Compound & System & Theory & Remark & Result \\
\hline
oxygen vacancy with 2 incorporated hydrogen atoms near the interface of amorphous Al$_{2}$O$_{3}$ on amorphous In$_{3}$GaZn$_{2}$O$_{8}$ & d$_{int}$ = 0.4 Å (in a-Al$_{2}$O$_{3}$, from interface #1) & TASK & one site in one model; one charge is only metastable; the passivant doesn't stay bonded at the defect; its depth differs with its charge; the same calculation in HSE06 missed its lab check & (+3/+2) charge transition level above the VBM of amorphous In$_{3}$GaZn$_{2}$O$_{8}$ -0.52 eV \\
C on O's site with added H near the interface of amorphous HfO2 on amorphous In3GaZn2O8 & 2.5 Å into the amorphous In3GaZn2O8 from interface 1 & HISS & one site in one model; a metastable level in HSE06; the glass itself may hold the carrier; the passivant doesn't stay bonded at the defect; includes a wider rearrangement of the stack; its depth differs with its charge; the same calculation in HSE06 missed its lab check & (+4/+3) charge transition level above the VBM of amorphous In$_{3}$GaZn$_{2}$O$_{8}$ 2.37 eV \\